At the DFT (PBEsol) level, a substitutional In impurity at the Ge site in triclinic MoW₂GeSi₅ [P1] (1 in 4) shows a lattice constant a of 4.577 angstrom, a b-axis lattice constant of 4.559 angstrom, a unit-cell parameter c of 6.467 angstrom, a ⟨d_NN⟩ (dopant site, 10-fold coordination) of 2.705 angstrom and a ΔV_atom/V_atom of 1.286 %.
At the DFT (PBE) level, orthorhombic SrZrO₃ (SZO) [Imma] shows a lattice constant a of 5.869 angstrom, a b-axis lattice constant of 8.240 angstrom, a unit-cell parameter c of 5.876 angstrom, a volumetric mass density of 5.302 g/cm^3, a mean nearest-neighbour distance of 2.193 angstrom and a mean bond length at the Zr site for 6-fold coordination of 2.111 angstrom. As measured, SrZrO3 (Pnma) has a density of 5.48 g/cm³.